AsGaIn≡As• defect near the interface of Al₂O₃ on As-ended In₀.₅Ga₀.₅As(001), 1.4 Å into the In0.5Ga0.5As from interface 2, the lower As-terminated (001) face of In0.5Ga0.5As against Al2O3, total charge 0, reaction: As• + HF → As-F + H
functional: r2SCAN+rVV10
remark: one path at one site in one model; not checked against measurements
ΔE_rxn (separated reactants → separated products): 1.81 eV